Calculated properties

Calculations on the Σ3 asymmetric tilt grain boundary in face-centred cubic gold that joins an (55$\bar{7}$) plane to an ($\bar{1}$$\bar{1}$3) plane about the [1$\bar{1}$0] tilt axis with r2SCAN (remark: a lower structure may exist; may depend on the cell's size) yield a nearest-neighbour Au–Au spacing (minimum) of 2.80 Å.